{"compound": "orthorhombic EuPtGa", "space_group": "Pnma", "method": "DFT (PBE)", "D_calc [g/cm3]": 10.93, "ΔE vs. competing phases [meV/atom]": -43, "cohesive energy per atom [eV atom⁻¹]": 4.31, "density of states at the Fermi level [per eV per atom]": 1.09}
{"compound": "hexagonal Tm2In", "space_group": "P6_3/mmc", "method": "r2SCAN meta-GGA", "remark": "4f moments left out; the magnetic order is undecided", "largest atomic magnetic moment [μB]": 0.21, "μ_0M_s [T]": 0.09, "abs((N_↑ − N_↓)/(N_↑ + N_↓)) at EF [%]": 51, "energy advantage of parallel spin alignment over the best alternative arrangement [meV per magnetic atom]": 3}
{"compound": "LiIrPtZn", "space_group": "I4/mmm", "method": "r²SCAN+rVV10", "modulus of elasticity in shear [GPa]": 54.5, "Young's modulus E [GPa]": 148}
{"compound": "trigonal Th2AsON", "space_group": "P3m1", "method": "HSE06 hybrid DFT", "magnetization M [μB/atom]": 0.00}
{"compound": "tetragonal Os2ReO6", "space_group": "P4_2/mnm", "method": "DFT (PBEsol)", "formation energy [eV atom⁻¹]": -1.09}
{"compound": "monoclinic Ag2S", "space_group": "P2_1/c", "method": "DFT (PBEsol)", "formation energy [eV atom⁻¹]": -0.03, "experimental value": "formation enthalpy -32.6 kJ/mol (α, orthorhombic, 298 K)"}
{"compound": "cubic FeCo2Be", "space_group": "Fm-3m", "system": "transition: Curie", "method": "PBE linear response, mean field", "mean-field Curie temperature from linear-response theory [K]": 1283}
{"compound": "trigonal SrCaCdN2", "space_group": "P3m1", "method": "r2SCAN meta-GGA", "formation energy [eV atom⁻¹]": -0.53}
{"compound": "tetragonal LiNi8", "space_group": "I4/mmm", "method": "r2SCAN meta-GGA", "largest atomic magnetic moment [μB]": 0.76, "μ_0M_s [T]": 0.66, "abs((N_↑ − N_↓)/(N_↑ + N_↓)) at EF [%]": 78, "energy advantage of parallel spin alignment over the best alternative arrangement [meV per magnetic atom]": 59.6}
{"compound": "VFe4Al8", "space_group": "I4/mmm", "method": "r2SCAN meta-GGA", "cell volume per atom [Å^3/atom]": 13.9}
{"compound": "orthorhombic SrGeN2", "space_group": "P2_12_12_1", "method": "r²SCAN, harmonic", "lowest Γ-point optical phonon frequency (r2SCAN, negative if imaginary) [1/cm]": 39, "ω_max(Γ) (r2SCAN, no LO-TO splitting) [1/cm]": 785, "softest cell-doubling zone-boundary phonon in r2SCAN (imaginary frequencies given as negative) [1/cm]": 69, "frequency of the leading phonon instability in r²SCAN (negative, 0 if no mode is unstable) [1/cm]": 0, "phonon cutoff frequency from r2SCAN [1/cm]": 806, "average phonon frequency (r2SCAN) [1/cm]": 354}
{"compound": "monoclinic RbLu2TaO6", "space_group": "P2_1", "method": "DFT (PBEsol)", "cell volume per atom [Å^3/atom]": 13.2}
{"compound": "monoclinic Th2TeSe5", "space_group": "Pm", "method": "r²SCAN+rVV10", "cell volume per atom [Å^3/atom]": 29.9}
{"compound": "CuAu-type InGaAs2", "method": "r2SCAN meta-GGA", "cell volume per atom [Å^3/atom]": 25.5}
{"compound": "orthorhombic K2TiS3", "space_group": "Cmcm", "method": "r²SCAN+rVV10", "formation energy [eV atom⁻¹]": -1.60}
{"compound": "RbMn3AlO8", "space_group": "R-3m", "method": "r²SCAN+rVV10", "remark": "the magnetic order is undecided", "magnetization M [μB/atom]": 0.69}
{"compound": "AlVO4", "space_group": "I41md", "method": "r2SCAN meta-GGA", "formation energy [eV atom⁻¹]": -2.77}
{"compound": "RbFeO2", "space_group": "P41212", "method": "r2SCAN meta-GGA", "formation energy [eV atom⁻¹]": -1.78}
{"compound": "DyZnGa2Ge3", "space_group": "P1", "method": "r2SCAN meta-GGA", "remark": "4f moments left out", "magnetization M [μB/atom]": 0.00}
{"compound": "CuMnVO4", "space_group": "Cmcm", "method": "r2SCAN meta-GGA", "D_calc [g/cm3]": 4.86, "ΔE vs. competing phases [meV/atom]": 33, "cohesive energy per atom [eV atom⁻¹]": 5.29}
{"compound": "monoclinic LaTiNbO6", "space_group": "C2", "method": "HSE06 hybrid DFT", "calculated band gap [eV]": 4.98}
{"compound": "orthorhombic CeRhBi", "space_group": "Pnma", "method": "r2SCAN meta-GGA", "largest atomic magnetic moment [μB]": 0.85, "μ_0M_s [T]": 0.00, "abs((N_↑ − N_↓)/(N_↑ + N_↓)) at EF [%]": 0.0, "energy advantage of parallel spin alignment over the best alternative arrangement [meV per magnetic atom]": -6}
{"compound": "AlVO3", "space_group": "R-3", "method": "HSE06 hybrid DFT", "calculated band gap [eV]": 2.41}
{"compound": "BaCo2Se4", "space_group": "I4/m", "method": "r²SCAN+rVV10", "D_calc [g/cm3]": 5.71, "ΔE vs. competing phases [meV/atom]": 129, "cohesive energy per atom [eV atom⁻¹]": 4.09}
{"compound": "tetragonal CoPt2", "space_group": "I4/mcm", "method": "DFT (PBE)", "D_calc [g/cm3]": 17.05, "ΔE vs. competing phases [meV/atom]": 156, "cohesive energy per atom [eV atom⁻¹]": 5.28, "density of states at the Fermi level [per eV per atom]": 1.20}
{"compound": "perovskite KMgF3", "space_group": "Pm-3m", "method": "r2SCAN meta-GGA", "magnetization M [μB/atom]": 0.00}
{"compound": "trigonal LiPrMg4Bi4", "space_group": "P3m1", "method": "r2SCAN meta-GGA", "cell volume per atom [Å^3/atom]": 28.8}
{"compound": "trigonal Na3LuF6", "space_group": "P-31c", "method": "r2SCAN meta-GGA", "magnetization M [μB/atom]": 0.00}
{"compound": "trigonal Te", "method": "r²SCAN+rVV10", "magnetization M [μB/atom]": 0.00}
{"compound": "tetragonal BaSr2F6", "space_group": "I4/mmm", "method": "PBE0", "calculated minimum direct band gap [eV]": 9.55, "D_calc [g/cm3]": 4.50, "ΔE vs. competing phases [meV/atom]": 13}
{"compound": "triclinic AgMnF4", "space_group": "P-1", "method": "r²SCAN+U+rVV10", "remark": "the magnetic order is undecided", "magnetization M [μB/atom]": 0.67}
{"compound": "tetragonal V2B", "space_group": "I4/mcm", "method": "DFT (PBE)", "D_calc [g/cm3]": 5.92, "ΔE vs. competing phases [meV/atom]": 52, "cohesive energy per atom [eV atom⁻¹]": 6.23, "density of states at the Fermi level [per eV per atom]": 0.65}